First-principles data

A copper substitutional on cadmium in zinc blende CdTe (in the q = -1 charge state) was studied in DFT-r2SCAN, where its average Bader charge of 4 Te atoms 2.6 Å from the defect center equals -0.55 e and its average Bader charge of 11 Cd atoms 4.5 Å from the defect center equals 0.60 e.